CaZrC4 [P-1, triclinic] (P-1 order with 50% unlike pairs) was studied in PBEsol, where its density of electronic states g(E) within roughly 0.4 eV on either side of the Fermi level equals 0.229 states/eV per atom and its ΔE relative to the C2/m configuration equals 0.005 meV atom⁻¹.

LiCuFeO2 [Pnma, orthorhombic] was studied in PBE+U, where its mean atomic volume equals 10.9 Å3/atom.

SnSi3CGe3 [Cm, monoclinic] (+1.5% biaxial strain in the (100) plane) was studied in PET-OMat-S (machine-learned potential), where its E_strain equals 5.140 meV atom⁻¹ and its direction-averaged in-plane stress σ_ip (positive for tension) equals 2.645 GPa.

NbMo2Al6 [C222] was studied in MACE-MPA-0 (machine-learned potential), where its formation energy equals -0.23 eV per atom.